Simulation summary

Calculations on neutral interstitial chlorine (Cl_i) in tetragonal LaBi2O4Cl (P4/mmm, #123) (32-atom supercell, referenced to the pure elements) with r²SCAN yield a defect formation energy of 2.7 eV.
Calculations on a neutral O vacancy (site 4 of 4) in HfSn2SiO8 (Cmm2) (24-atom cell, from the pure elements) with GGA-PBE yield a defect formation energy of 3.5 eV.
With GGA-PBEsol, we obtain for a neutral Sb vacancy (next to 3 Al and 1 Ga) in Ga2AlPSb2 (P3m1) (24-atom cell, from the pure elements) (remark: doubtful: it includes the strain energy of another functional's geometry) a defect formation energy of 3.1 eV.
With PET-MAD-S 1.6+D3(BJ) (machine-learned potential), we obtain for a neutral scandium-on-indium antisite (Sc_In) in rhombohedral Y2ScInN4 (R3m, #160) (32-atom supercell, referenced to the pure elements) a defect formation energy of -4.3 eV.
With GGA-PBEsol, we obtain for a neutral Ga vacancy in CdGa2SnO6 (P-3m1) (30-atom cell, from the pure elements) a defect formation energy of 7.1 eV.
Calculations on a neutral As-on-Ni antisite in nickeline (NiAs) (P63/mmc) (32-atom cell, Ni-rich) with SevenNet-l3i5 (machine-learned potential) yield a defect formation energy of 2.0 eV.
Calculations on a neutral interstitial oxygen atom (O_i) in cubic BaPtP (P2_13, #198) (24-atom supercell, referenced to the pure elements) with MACE-MPA-0 (machine-learned potential) yield a defect formation energy of -2.9 eV.
Calculations on a neutral interstitial hydrogen atom (H_i) in rhombohedral Hf8C5 (R-3m, #166) (26-site supercell, μ_C at the C-rich limit) with r²SCAN yield a defect formation energy of -0.8 eV.
With GGA-PBE, we obtain for a neutral Al vacancy (next to 3 As and 1 P) in Al2AsP (P3m1) (32-atom cell, from the pure elements) (remark: doubtful: it includes the strain energy of another functional's geometry) a defect formation energy of 3.7 eV.
With r2SCAN+rVV10, we obtain for a neutral Sb interstitial in rhombohedral Sb2Te3 (R-3m) (35-atom cell, Sb-rich) (remark: doubtful: it includes the strain energy of another functional's geometry) a defect formation energy of 2.2 eV.
With DFT-LDA, we obtain for a neutral Ta-on-Al antisite in AlTaO4 (C2/m) (36-atom cell, from the pure elements) (remark: doubtful: it includes the strain energy of another functional's geometry) a defect formation energy of 2.8 eV.
Calculations on neutral interstitial lead (Pb_i) in tetragonal BaPbTi2O6 (P4mm, #99) (30-atom supercell, referenced to the pure elements) with PET-MAD-S 1.6 (machine-learned potential) yield a defect formation energy of 7.6 eV.